Calculated properties

We ran DFT-PBE on antifluorite Be₂Si and found that its net spin moment is 0.0 μB/atom.